HBr on Si-CH3-terminated α-cristobalite SiO2(101) (4.9 Si-CH3 per nm²), non-dissociative adsorption, θ = 0.61 nm⁻²
functional: r²SCAN+rVV10
deformation energy of the substrate: 0.03 eV
E_def(adsorbate): 0.01 eV
interaction energy of the deformed adsorbate and surface: -0.34 eV
non-local van der Waals contribution to the adsorption energy: -0.13 eV
change in zero-point vibrational energy on adsorption: 0.05 eV
top harmonic vibrational wavenumber of the adsorbate: 2355 1/cm

Ru(C6H6)(chd) adsorbed on Ru(10-15), chd: 1,3-cyclohexadiene
functional: detailed balance with unit sticking on rev-vdW-DF2
remark: this method missed its lab check on binding energies; some starts fell apart, so it may be short-lived
log10 of the desorption rate constant in s⁻¹ at 200 °C: -25.9
log10 of the desorption rate constant in s⁻¹ at 300 °C: -18.1
log10 of the desorption rate constant in s⁻¹ at 400 °C: -12.7

reaction Ta(CH3NCH2)(N(CH3)2)4* → Ta(N(CH3)2)4* + CH3NCH2* on Al-terminated Al3Ta(110)
functional: rev-vdW-DF2
r(Ta···C) of the scissile bond in the transition structure: 2.59 angstrom
ν‡ (magnitude of the imaginary frequency, fixed slab): 82 1/cm
total net Bader charge of the adsorbed species in the TS geometry: -0.86 e
zero-point vibrational energy correction to the forward reaction barrier: -0.05 eV

Te substitutional at the Se site of freestanding single-layer 2H-WSe2
functional: HSE06
remark: a lower bound, as the guest's own compounds aren't counted; not checked against measurements
ΔH_f(q = 0), W-rich, Te referenced to its elemental solid: -0.12 eV
ΔH_f(q = 0), Se-rich, Te referenced to its elemental solid: 0.85 eV

amorphous Si3N4 with 4.3 F and 4.3 NH per nm², etch step (*N)SiF3 + COF2(g) → *N(COF) + SiF4(g) (COF2 breaking the last Si-N back bond; once the site has reacted with 2 HF), at the Si that starts bonded to F at 1.57, F at 1.58, F at 1.58 and N at 1.67 Å, whose 1.67 Å bond breaks, 1.16 nm² cell
functional: r²SCAN+rVV10
remark: one patch of a glass that a learned potential made; one site of one small amorphous model; the surface is metastable, as it has a lower form
highest occupied orbital energy of the initial slab on the absolute vacuum scale: -6.19 eV
lowest unoccupied level of the slab relative to the vacuum level before reaction: -1.97 eV
change in the slab's outward dipole per simulation cell on going from the unreacted surface to the saddle point: -0.25 e Å
Hirshfeld charge on the reacting N atom at the transition state: -0.27 e

reduced-density amorphous InGaZnO4 (ρ = 5.24 g cm⁻³), O atom (bonded to 2 In and 1 Ga at 1.86 to 2.19 Å), defect-free quenched configuration #8
functional: LAK on r²SCAN geometries
remark: such values missed their lab check; a learned potential made the glass
electric quadrupole coupling constant C_Q of the O-17 nucleus: 3.80 MHz

polar orthorhombic (Pca21) ZrO2 with Ti on 6.25% of the cation sites, clamped to the polar phase's (111) plane at +2% biaxial strain, in its own lowest orientation, one quasi-random Zr30Ti2O64 cell
functional: LDA
remark: not checked against measurements
minimum pseudocubic lattice parameter: 5.032 angstrom
pseudocubic lattice parameter b_pc, with a_pc ≤ b_pc ≤ c_pc: 5.040 angstrom
long-axis lattice parameter of the pseudocubic cell: 5.255 angstrom

SiC adspecies on the Si termination of NbSi2(10-12)
functional: optB88-vdW//rev-vdW-DF2
remark: the same calculation in rev-vdW-DF2 missed its lab check
E_form (ref. CH4(g), SiH4(g), H2(g)): 0.65 eV

dissociation of adsorbed SiF2CH3 into adsorbed SiFCH3 and F on the Ni/Si-terminated NiSi(111) surface
functional: rev-vdW-DF2
remark: not checked against measurements
energy change of the surface reaction, each species adsorbed on its own: -0.30 eV

amorphous Ga-Zn oxide (Ga:Zn = 5:1), O atom (bonded to 4 Ga; 2.86 Å from the defect) at interstitial H (charge -1; as a hydroxyl; nearest metals Ga at 2.3 Å, Zn at 2.8 Å, Ga at 3.0 Å, Ga at 3.1 Å and Ga at 3.1 Å)
functional: r²SCAN
remark: not checked against measurements; a learned potential made the glass; metals trap two of the electrons, and in HSE06 such forms are almost never as stable as charge +1; without the cell's charged background, about 0.2 eV higher per unit of positive charge; with the core hole its sign may differ
initial-state contribution to the O 1s binding energy shift from the average over O atoms in the defect-free film: -0.36 eV
O 1s binding energy shift without final-state effects, relative to the same atom in the absence of the defect: -0.18 eV

the gas-phase dissociative ionization e⁻ + LuMe3 → LuMe2 + CH3⁺ + 2 e⁻
functional: ωB97M-V//ωB97X-D3(BJ)
remark: not checked against measurements
thermodynamic threshold (T = 0 K): 12.64 eV

the gas-phase dissociative ionization e⁻ + SnF4(PH3) → SnF3(PH3)⁺ + F + 2 e⁻
functional: ωB97M-V//ωB97X-D3(BJ)
remark: not checked against measurements
thermodynamic threshold (T = 0 K): 12.37 eV

c-Si, Ti(Si), lowest-energy structure taken separately for each charge
functional: DD-r²SCAN
lowest principal value of the elastic dipole tensor for q = -1, E_F = E_VBM (positive = expansive): 4.9 eV
median eigenvalue of P_ij for q = -1 and E_F = E_v (positive = lattice expansion): 4.9 eV
most positive principal value of the elastic dipole tensor for charge state -1, Fermi level pinned at the VBM (positive for an expansive defect): 8.0 eV

PtAl2 [Fm-3m, #225], Pt(i)
functional: RPBE + dilute-defect thermodynamics
remark: not checked against measurements
effective defect formation energy in the stoichiometric compound at low temperature: 0.60 eV

V_O near the SiO2/GaN interface on the polar faces of GaN, Ga-face (0001) GaN/a-SiO2 interface 1, site 5.8 Å into the SiO2, bonded to 2 Si, E_F = E_VBM of GaN, μ from O2 molecules
functional: HSE06
remark: one site in one model; not converged with the cell's size; not checked against measurements
formation energy, charge state +2: 1.25 eV

amorphous In-Ga-Zn oxide (In:Ga:Zn = 2:2:1), O atom (bonded to 3 Ga and 1 Zn; to 2 Ga and 1 Zn without the defect; 3.12 Å from the defect) at interstitial H (charge -1; as a hydroxyl; nearest metals Ga at 2.3 Å, Ga at 2.8 Å, In at 2.9 Å, Zn at 2.9 Å and In at 3.3 Å)
functional: r²SCAN
remark: not checked against measurements; a learned potential made the glass; metals trap two of the electrons, and in HSE06 such forms are almost never as stable as charge +1; includes a lasting rearrangement of the glass; without the cell's charged background, about 0.2 eV higher per unit of positive charge; with the core hole its sign may differ
initial-state contribution to the O 1s binding energy shift from the average over O atoms in the defect-free film: 0.64 eV
O 1s binding energy shift without final-state effects, relative to the same atom in the absence of the defect: 0.55 eV

gas-phase electron-impact dissociative ionization TiH2Cl + e⁻ → H⁺ + TiHCl + 2e⁻
functional: ωB97M-V//ωB97X-D3(BJ)
remark: not checked against measurements
thermodynamic threshold (T = 0 K): 15.95 eV

In-substituted AlN in the rocksalt structure (In cation-site fraction 25%), zero pressure, one Al36In12N48 SQS
functional: LDA
remark: not checked against measurements
cell length a: 4.194 angstrom

OsSi [Pm-3m], Si on Os's site
functional: r²SCAN
relaxation volume in a 216-site supercell: 1.8 Å^3
d_min(defect–Si): 2.59 angstrom
Q_Bader(Si), defect atom: 0.18 e

amorphous In-Zn oxide (In:Zn = 1:1), In atom (bonded to 5 O at 1.99 to 2.23 Å), defect-free, quenched sample 3
functional: r²SCAN with semicore states
remark: such values missed their lab check, which had only other elements; a learned potential made the glass
C_Q (e²qQ/h) of ¹¹⁵In: -149 MHz

Sc3PbC [Pm-3m, #221], geometry optimized at the r²SCAN level
functional: LAK + Boltzmann transport with a constant mean free path
remark: the same calculation in r2SCAN missed its lab check
low-field ordinary Hall constant at 295 K (positive if hole-like): -3.96 ×10⁻¹⁰ m³/C

a-Al2O3 slab with 7.2 surface OH per nm², tetrakis(dimethylamido)hafnium adsorbed on a full inhibitor layer of bis(dimethylamino)dimethylsilane (bound by SiMe2(NMe2)2 + H* → SiC4H12N* + C2H7N; 1.8 per nm²), supercell area of 1.11 nm²
functional: transition-state theory on r²SCAN+rVV10
remark: not checked against measurements; one patch of a glass that a learned potential made; the slab has a lower form; with estimated vibrations
log10 k_des (k_des in s⁻¹) for desorption of the intact molecule at 150 °C: 12.8

amorphous phase of In-Ga-Zn-O with 10:1:1 cation stoichiometry, In atom (bonded to 5 O; 3.60 Å from the defect) at interstitial H (charge -1; as H on metal; nearest metals In at 1.9 Å, In at 2.3 Å, In at 2.9 Å, Ga at 3.1 Å and Ga at 3.4 Å)
functional: r²SCAN
remark: such values missed their lab check, which had only other elements; a learned potential made the glass; usually not the lowest form at this charge
C_Q (e²qQ/h) of ¹¹⁵In: 246 MHz
electric field gradient asymmetry parameter: 0.31

amorphous HfO2 surface with OH at an areal density of 6.7 nm⁻², C atom (bonded to 3 H and Al; C-Al 1.96 Å) of intact adsorbed AlMe3, areal coverage of 0.84 per square nanometer
functional: r²SCAN+rVV10
remark: one small patch, and a learned potential made the glass; a bond of the surface opens
interatomic distance between bonded C and H atoms: 1.09 angstrom
height above the topmost non-hydrogen atom of the adsorbate-free surface: 3.0 angstrom